Computed values

We ran harmonic transition-state theory on r2SCAN+rVV10//rev-vdW-DF2 on the reaction CH2* + O* → CH* + OH* on Mo(111) (remark: the same calculation in rev-vdW-DF2 missed its lab check on barriers) and found that its log10 of the forward rate constant in s⁻¹ (200 °C, per site at unit coverages) is 6.4, its log10 of the forward rate constant in s⁻¹ (300 °C, per site at unit coverages) is 7.5, its log10 of the forward rate constant in s⁻¹ (400 °C, per site at unit coverages) is 8.3 and its log10 of the backward rate constant in s⁻¹ (300 °C, per site at unit coverages) is 8.2. We ran harmonic transition-state theory on rev-vdW-DF2 on the dissociation of cyclo[CH(O)CH<sub>2</sub>CH<sub>2</sub>CHCHCH]* into chd* and O* on the Ru(0001) surface (chd: 1,3-cyclohexadiene) (remark: this method missed its lab check on barriers) and found that its log10 of the forward rate constant in s⁻¹ (200 °C) is 7.4, its log10 of the forward rate constant in s⁻¹ (300 °C) is 8.5, its log10 of the forward rate constant in s⁻¹ (400 °C) is 9.3 and its log10 of the backward rate constant in s⁻¹ (300 °C, per site at unit coverages) is 0.1.